Calculated properties

Within hybrid DFT (HSE06), Ga on Hf's site next to Ta on Hf's site in HfZrO4 (space group Pc) (an ordered alloy, in its lowest form at each charge) (remark: the supercell may bias an open shell's anisotropy; a charge isn't stable at this strain; not checked against measurements) is found to have a defect level E(0/-1) − E_v, (001) biaxial strain of +2% of 4.904 eV.